DFT results

We ran HSE06 on P incorporated on the Si sublattice in hafnon (hafnium(IV) silicate) (charge 0, spin 1/2, about C2 symmetry, nucleus: P with 4 O at 1.60 to 1.68 Å, part of the defect and with the most spin) (remark: this charge is never the stable one) and found that its net spin on the atom (in its Voronoi cell) is 0.479 electrons, its net s spin on the atom (in its PAW sphere) is 0.131 electrons, its net p spin on the atom (in its PAW sphere) is 0.163 electrons and its net d spin on the atom (in its PAW sphere) is 0.045 electrons.
When Hf(NMe2)4 adsorbed on Mo(110), with half a layer of O in threefold hollows (2×1) (coverage 0.89 per nm², reacted: split into HfC6H18N3 (on Mo and O) and C2H6N (on Mo), 1 Hf-N bond opened) is calculated with r2SCAN+rVV10 (remark: not checked against measurements; other products may be lower), the reactive adsorption energy from the gas (negative if exothermic) is -3.79 eV.
We ran PBE0-D3(BJ) on r2SCAN+rVV10 geometries on the reaction Si-OH + NH3 → Si-NH2 + H2O of one molecule with one Si-OH bond in amorphous SiO2 with one OH group to six Si (modelled as Si36O75H6) (at one 1.62 Å bond picked for a low product, with the attacked Si bonded to 4 O, and the leaving O to 1 H and 1 Si at an angle of 114° to the bond) (remark: the glass is a bond-switching model) and found that its calculated gap of the cell at Γ (before the molecule comes) is 8.18 eV, its calculated gap of the cell at Γ (with the molecule beside it, before it reacts) is 7.65 eV and its calculated gap of the cell at Γ (in the product) is 7.56 eV.
When an ordered monolayer of the alkyne C12H5F17 (R-C≡CH → RCC* + ½ H2, R = 1H,1H,2H,2H-perfluorodecyl) on bare Cu(111) (3.04 molecules per nm², 1 per cell) is calculated with optB88-vdW on rev-vdW-DF2 geometries (remark: this kind of calculation missed its lab check; such changes were mostly too negative; noisy by about 0.05 eV), the change in work function on coating is -0.38 eV.